Compound	Functional	Remark	Segregation energy from the same defect in bulk MoSi2 (negative if bound) [eV]
diffusion of the Si self-interstitial along the (114)[1-10] symmetric tilt grain boundary in C11b MoSi2	RPBE	not checked against measurements	-3.08